Simulation summary

crystal; space group; case; functional; D(E) averaged from about 0.4 eV below to about 0.4 eV above E_F [states/eV per atom]
Rh₄Ge₃Si; Pm; Al_Ge (site 3 of 3), 1 in every 12 substituted; DFT-r2SCAN; 0.406
AuBa₃; Cmcm; -; DFT-HSE06; 1.059